Calculated properties

[PET-OMat-S (machine-learned potential)] orthorhombic TaWMo2 (space group Imm2, No. 44), neutral W on the Mo site (next to 2 Mo, 4 Ta and 2 W), relative to the pure elements, supercell of 36 atoms: energy of formation = 0.10 eV
[r2SCAN] Ni2CuSb, (110) film, about 10 Å thick: calculated band-gap energy = 0.00 eV
[PBEsol] tetragonal Cd2OTe (space group I-42d, No. 122), neutral O vacancy, supercell of 32 atoms: DOS near EF (about ±0.4 eV) = 0.099 states/eV per atom
[MACE-MPA-0 (machine-learned potential)] tetragonal BaAgIn6 (space group P4/mmm, No. 123), Pd substitutional on Ag, on 1 of 4 sublattice sites: substitution energy = -1.09 eV
[r2SCAN+rVV10] trigonal NaAgMnTe2 (space group P3m1, No. 156), Bi substitutional on Te (next to 1 Ag and 3 Mn), on 1 of 12 sublattice sites (remark: not the ground state): total spin moment ms of the cell = 29 μ_B, largest local magnetic moment (spin contribution) = 4.535 μ_B
[LDA] cubic NbGaF6 (space group Fm-3m, No. 225): calculated band-gap energy = 3.07 eV
[HSE06] orthorhombic Sc3Cu2Ga9 (space group Immm, No. 71), Y substitutional on Sc (next to 12 Ga), 16.7% Y substitution: DOS near EF (about ±0.4 eV) = 0.289 states/eV per atom
[PBEsol] η-Ti4Cu2O, Ge substitutional on Cu, on 1 of 8 sublattice sites: DOS near EF (about ±0.4 eV) = 0.848 states/eV per atom, total spin moment ms of the cell = 0.000 μ_B, largest local magnetic moment (spin contribution) = 0.000 μ_B
[HSE06] Rb10CuAuO4Te2 (space group I4/mmm): strong-absorption onset (α = 10 μm⁻¹) = 3.846 eV, reflectance at 589 nm = 8.948 %, refractive index at 589 nm = 1.854, k at 589 nm = 0.000, refractive index at 193 nm = 1.912, k at 193 nm = 1.060
[PBEsol] orthorhombic Sc5Co2As (space group Fmmm, No. 69), Ge substitutional on As, on 1 of 4 sublattice sites: DOS near EF (about ±0.4 eV) = 1.031 states/eV per atom
[PBEsol] orthorhombic ordered Mg0.4Zn0.6S0.2Se0.8 (space group Imm2, No. 44), Be substitutional on Mg (next to 4 Se), on 1 of 10 sublattice sites: substitution energy = 0.95 eV
[PBEsol] orthorhombic CoPt3Cu5 (space group Fmm2, No. 42): mean atomic volume = 12.7 A^3/atom